Computed values

Compound	System	Functional	Closest-contact distance between adsorbate B and surface Cl atoms not bonded to each other [angstrom]	Largest change in boron-hydrogen bond length on adsorption [angstrom]
B2H6 adsorbed on Cl-terminated Si(111), with one Cl on each top Si atom	adsorbed as the whole molecule, 0.87 per square nanometre	r2SCAN+rVV10	3.47	0.002